Calculated properties

Q: What does TM give for orthorhombic Sr₃MgIn [Cmcm]?
A: The density of electronic states g(E) within roughly 0.2 eV on either side of the Fermi level is 0.705 states/eV per atom.

Q: What does GGA-PBEsol give for trigonal Fe₃Co₄Ge₂ [P-3m1]?
A: The density of electronic states g(E) within roughly 0.2 eV on either side of the Fermi level is 0.619 states/eV per atom, the near-EF spin polarization is -33.17 %, the arithmetic mean of the Voigt and Reuss shear moduli is 86.61 GPa, the isotropic Young's modulus in the Voigt–Reuss–Hill (VRH) scheme is 229.1 GPa, the elastic stiffness coefficient c11 is 371.9 GPa and the elastic stiffness coefficient c12 is 157.6 GPa.

Q: What does mBEEF give for the (100) surface plane of tetragonal MgAuZn₂ [I4/mmm] (film thickness 10.1 Å)?
A: The density of electronic states g(E) within roughly 0.2 eV on either side of the Fermi level is 0.322 states/eV per atom.

Task: estimate the r²SCAN+SOC result for BaIr2In5 [Immm].
Answer: density of electronic states g(E) within roughly 0.2 eV on either side of the Fermi level 0.484 states/eV per atom

Task: estimate the GGA-PBEsol result for hexagonal Hf₄SbAs₂P [P-6m2].
Answer: density of electronic states g(E) within roughly 0.2 eV on either side of the Fermi level 0.234 states/eV per atom, arithmetic mean of the Voigt and Reuss shear moduli 69.01 GPa, isotropic Young's modulus in the Voigt–Reuss–Hill (VRH) scheme 176.5 GPa, elastic stiffness coefficient c11 185.2 GPa, elastic stiffness coefficient c12 94.80 GPa and elastic stiffness coefficient c13 107.7 GPa

Task: estimate the r²SCAN+SOC result for the (110) surface plane of monoclinic Pd₈Zn₂Sb [C2/m] (film thickness 7.7 Å).
Answer: density of electronic states g(E) within roughly 0.2 eV on either side of the Fermi level 0.410 states/eV per atom

Q: What does HSE06 hybrid DFT give for the (11-20) surface plane of rhombohedral Mg₄RhPd₂Au [R-3m] (film thickness 6.7 Å) (remark: doubtful)?
A: The density of electronic states g(E) within roughly 0.2 eV on either side of the Fermi level is 0.336 states/eV per atom.

Task: estimate the GGA-PBEsol result for TiIrCoSi [F-43m] (remark: not the ground state).
Answer: density of electronic states g(E) within roughly 0.2 eV on either side of the Fermi level 0.275 states/eV per atom, mean magnitude of the group velocity on the Fermi surface 1.840 10⁵ m/s, near-EF spin polarization 8.73 %, arithmetic mean of the Voigt and Reuss shear moduli 74.54 GPa, isotropic Young's modulus in the Voigt–Reuss–Hill (VRH) scheme 202.5 GPa and elastic stiffness coefficient c11 293.4 GPa

Task: estimate the GGA-PBEsol result for a slab cut parallel to the (110) plane of LaYAgCu (t ≈ 8 Å, outermost Ag atoms replaced with Au).
Answer: density of electronic states g(E) within roughly 0.2 eV on either side of the Fermi level 0.905 states/eV per atom

Task: estimate the r²SCAN-L result for orthorhombic WCoPt [Imm2].
Answer: density of electronic states g(E) within roughly 0.2 eV on either side of the Fermi level 0.758 states/eV per atom and mean magnitude of the group velocity on the Fermi surface 4.088 10⁵ m/s

Task: estimate the HISS result for the (10-10) surface plane of hexagonal Y₃PdIn₂Al₃ [P-62m] (film thickness 18.5 Å).
Answer: density of electronic states g(E) within roughly 0.2 eV on either side of the Fermi level 0.377 states/eV per atom

Task: estimate the HSE06 hybrid DFT result for hexagonal Y₃Rh₂Au₃ [P-62m].
Answer: density of electronic states g(E) within roughly 0.2 eV on either side of the Fermi level 0.375 states/eV per atom

Q: What does GGA-PBEsol give for the (100) surface plane of tetragonal MgPd₈ [I4/mmm] (film thickness 4.1 Å)?
A: The density of electronic states g(E) within roughly 0.2 eV on either side of the Fermi level is 1.993 states/eV per atom.

Task: estimate the r²SCAN+rVV10 result for the (10-10) surface plane of hexagonal NiNbP₂ [P6₃/mmc] (film thickness 11.6 Å).
Answer: density of electronic states g(E) within roughly 0.2 eV on either side of the Fermi level 0.511 states/eV per atom

Task: estimate the r2SCAN meta-GGA result for a slab cut parallel to the (010) plane of Au₂Ag₆Sb (around 13 Å in thickness, indices relative to the ordered structure's axes, outermost Ag exchanged for Hg).
Answer: density of electronic states g(E) within roughly 0.2 eV on either side of the Fermi level 0.288 states/eV per atom

Task: estimate the DFT-LDA result for the (010) surface plane of orthorhombic TiCoAl₄ [Amm2] (film thickness 9.8 Å).
Answer: density of electronic states g(E) within roughly 0.2 eV on either side of the Fermi level 0.685 states/eV per atom